Calculations on the recoil ejection of HfBr from the surface of surface of amorphous HfO<sub>2</sub>, initially bare, where 0.8 O per nm² are each replaced by 2 Br (single trajectory, E<sub>recoil</sub> = 20.77 eV, HfBr with its bridging ligands kicked collectively along the outward normal, 5 Hf–O + 1 Br–Hf bonds to the surface, Hf depth 1.65 Å below the top atom, cell area 1.19 nm², 0 K) with r2SCAN molecular dynamics (remark: a learned potential made the glass) yield a polar angle of the HfBrO<sub>2</sub> flight direction upon escape from the surface of 35 deg, an E<sub>∥</sub> of HfBrO<sub>2</sub> as it clears the surface of 0.86 eV, an internal kinetic energy E<sub>kin</sub>,int of HfBrO<sub>2</sub> on clearing the surface of 1.25 eV, an E<sub>kin</sub> of the slab at the instant the ejected HfBrO<sub>2</sub> clears the surface of 1.79 eV and a largest slab-atom displacement at the moment the ejected HfBrO<sub>2</sub> comes clear of 0.95 Å. With r2SCAN molecular dynamics, we obtain for the recoil ejection of AlH from the surface of (111) surface of aluminum, initially bare, with 4.8 hydrogen atoms added per square nanometer (one trajectory at a recoil energy of 1.689 eV, collective outward-normal kick to AlH, 3 Al-Al and 2 Al-H surface bonds, Al 1.49 Å below the highest atom, 0.83 nm² cell, 0 K) a polar angle of the AlH<sub>3</sub> flight direction upon escape from the surface of 9 deg, an E<sub>∥</sub> of AlH<sub>3</sub> as it clears the surface of 0.00 eV, an internal kinetic energy E<sub>kin</sub>,int of AlH<sub>3</sub> on clearing the surface of 0.04 eV, an E<sub>kin</sub> of the slab at the instant the ejected AlH<sub>3</sub> clears the surface of 0.15 eV and a largest slab-atom displacement at the moment the ejected AlH<sub>3</sub> comes clear of 0.23 Å.